tetragonal NbCu3 [P4/nmm] (on the lattice of NbAu3) was studied in DFT-r2SCAN, where its mean distance from the Cu site to its 10 nearest neighbours equals 2.857 Å.
Within DFT-PBEsol, orthorhombic BeZn2Te3 [Imm2] is found to have a volume of 25.9 Å³/atom.
Within DFT-HSE06, Nb2CrMn [Fm-3m] is found to have a mean Fermi velocity of 4.848 10⁵ m/s.
cubic La2GaGe [Fm-3m] was studied in SevenNet-l3i5 (machine-learned potential) (remark: doubtful: the cell is unstable against strain in DFT), where its bulk modulus equals 59 GPa.
NbWSiC3 [P3m1] (-1.6% biaxial strain in the (10-10) plane) was studied in DFT-r2SCAN, where its lattice constant c equals 8.335 Å, its density equals 7.761 g/cm³, its mean distance to the nearest neighbour equals 1.960 Å, its shortest distance from Nb to its first shell of neighbours equals 2.040 Å, its longest distance from Nb to its first shell of neighbours equals 2.067 Å and its strain normal to the (10-10) plane equals 1.200 %.
Within PET-OMat-S (machine-learned potential), Rb2PbSb2 [Ibam] is found to have a lowest optical phonon at the zone centre (negative if imaginary) of 35.25 cm⁻¹.
Within MACE-MPA-0 (machine-learned potential), NiAs-type BeTe [P63/mmc] is found to have a volume of 18.9 Å³/atom.
ZrPtAg2 [Cmcm] was studied in SOGGA, where its volume equals 17.2 Å³/atom.
monoclinic Ta2Se3 [P2_1/m] (+2.4% biaxial strain in the (100) plane) was studied in DFT-PBEsol, where its lowest optical phonon at the zone centre (negative if imaginary) equals 72.18 cm⁻¹.
Within DFT-HSE06, rhombohedral PbGe4SSe4 [R3m] is found to have a computed smallest direct gap of 0.791 eV and a hole mass (harmonic mean over directions) of 0.183 m_e.
Within HSE12s, rhombohedral AgNO3 [R3c] is found to have a computed band gap of 3.60 eV.
Within CAM-B3LYP+SOC, rhombohedral ordered Ga0.75Al0.25P0.5Sb0.5 [R3m] (-1.2% uniaxial strain along [11-20]) is found to have a computed band gap of 2.49 eV.